Calculated properties

Q: What does PBEsol give for a neutral vacancy on the S sublattice (VS) (site 5 of 5) in ZnS (Cm, #8) (30-atom cell, Zn-rich)?
A: The ΔEf is 2.05 eV.

Q: What does HSE06@PBE give for a neutral vacancy on the O sublattice (VO) (next to 3 Al and 1 Mg) in Al3GaMg2O8 (R-3m, #166) (28-atom cell)?
A: The calculated max. energy gap near EF is 3.111 eV and the calculated energy gap between occupied and unoccupied states is 3.111 eV.

Q: What does PBE0@PBE give for MoWSe3Te (P3m1, #156)?
A: The calculated max. energy gap near EF is 1.748 eV and the calculated energy gap between occupied and unoccupied states is 1.748 eV.

Task: estimate the BLYP result for a sheet of MoSSe (C2/m) (1 layer).
Answer: ionisation energy 5.25 eV

Task: estimate the HSE06@PBE result for a neutral F interstitial defect (F_i) in ordered Hf0.25Zr0.75O2 (I-42m, #121) (24-atom cell).
Answer: calculated energy gap between occupied and unoccupied states 3.091 eV, total spin magnetic moment of the cell 1 μB and maximum atom-resolved spin moment 0.314 μB

Task: estimate the r²SCAN result for N substituting for H in ε-ZrH2 (I4/mmm) (1 in 32).
Answer: lattice constant a 3.479 Å, cell parameter along the c axis 4.621 Å, mean distance between the dopant and its 6 nearest neighbours 2.172 Å and atomic volume change ΔΩ/Ω0 1.794 %

Q: What does PBE+D3(BJ) give for Ga3Al3As2PSb3 (P31m)?
A: The ΔEf is -0.22 eV/atom.

Q: What does LAK give for Sn2CdMgO6 (Cm, #8) (remark: doubtful: it includes the strain energy of another functional's geometry)?
A: The mixing energy relative to CdSnO3 and MgSnO3 in the C2/m structure is 16.85 meV atom⁻¹.

Task: estimate the SevenNet-l3i5 (machine-learned potential) result for GeSi2O6 (C2, #5).
Answer: V/N 13.6 Å³/atom

Task: estimate the r2SCAN+SOC result for a (11-20)-oriented RuW surface (R-3m, #166) (4.1 Å film).
Answer: E_vac − EF 4.06 eV

Q: What does PBEsol give for Pb substituting for Ga in θ-CuGa2 (P4/mmm) (1 in 16)?
A: The lattice constant a is 2.849 Å, the cell parameter along the c axis is 5.838 Å, the mean distance between the dopant and its 9 nearest neighbours is 2.848 Å and the atomic volume change ΔΩ/Ω0 is 3.671 %.

Q: What does PBE give for a (010)-oriented ordered Sn0.5Si0.5O2 surface (Cmmm, #65) (12.9 Å film)?
A: The ionisation energy is 7.22 eV.

Task: estimate the PBEsol+D3(BJ) result for neutral S on the Sn site (SSn) in a sheet of SnS2 (36-atom cell, Sn-rich) (remark: doubtful: it includes the strain energy of another functional's geometry).
Answer: ΔEf 3.36 eV

Q: What does r²SCAN give for neutral Ti on the Mg site (TiMg) in a sheet of TiMgO3 (30-atom cell) (remark: doubtful)?
A: The E_vac − EF is 2.29 eV.

Q: What does SevenNet-0+D3(BJ) (machine-learned potential) give for the (010) surface of gamma-TeO2 (P212121) (7.7 Å film)?
A: The surface energy per unit area is 0.51 J m⁻².

Task: estimate the PBE result for a (10-10)-oriented In5Mg surface (P-62m, #189) (15.1 Å film).
Answer: average nearest-neighbor distance ⟨dNN⟩ 3.203 Å, z_max − z_min of the slab's atomic positions 12.98 Å and minimum atomic pair distance r_min 3.162 Å

Q: What does r²SCAN give for a (100)-oriented D0a Ni3Mo surface (6.4 Å film)?
A: The E_vac − EF is 5.00 eV.

Q: What does HSE06@PBE give for LuYO3 (R3c, #161)?
A: The calculated bandgap is 6.38 eV.

Q: What does PBE give for an Al dopant on a Ge site (AlGe) in GeSi5 (P2/m, #10) (1 in 4) (remark: doubtful)?
A: The total spin magnetic moment of the cell is 0.169 μB and the maximum atom-resolved spin moment is 0.013 μB.

Task: estimate the LDA result for the (111) surface of W (Im-3m) (4.6 Å film).
Answer: surface energy per unit area 3.94 J m⁻²
When W (Im-3m) is measured, the mean surface energy is 2.8 J/m² (crystal-vapor).

Q: What does PBEsol give for the (11-20) surface of Tl2VCS (P-6m2) (3.5 Å film)?
A: The average nearest-neighbor distance ⟨dNN⟩ is 2.282 Å, the z_max − z_min of the slab's atomic positions is 2.074 Å and the minimum atomic pair distance r_min is 1.805 Å.

Task: estimate the PBE result for a Cd dopant on a Ga site (CdGa) in GaAlAsBi (R3m, #160) (1 in 7).
Answer: DOS near EF (about ±0.4 eV) 0.120 states/eV per atom

Q: What does PBE give for Sn2Cd2As3P (C2, #5)?
A: The K0 is 49 GPa.

Task: estimate the r²SCAN result for a (001)-oriented MoW2 surface (I4/mmm, #139) (18.9 Å film).
Answer: DOS near EF (about ±0.2 eV) 0.741 states/eV per atom